Calculated properties

Compound & Space group & Case & Method & Result \\
\hline
Zn$_4$TlAs$_3$ & P4/mmm, tetragonal & - & r²SCAN+rVV10 & magnetic moment 0.00 Bohr magnetons per atom \\
MgAlCrO$_4$ & P4$_1$22, tetragonal & - & r²SCAN+U & mean atomic volume 9.7 Å³ per atom \\
MnNi$_3$Be$_2$ & P4/mmm, tetragonal & double counting: fixed, kelvin: 600 & PBEsol+DMFT at 600 K with a fixed double counting & proportion of states on the magnetic ions at the poorer edge of the DMFT band gap, defined as 0 if the gap is absent or set by a broad band 0.0 % \\
BiNbO4 & I41/amd & - & r²SCAN+rVV10 & magnetic moment 0.00 Bohr magnetons per atom \\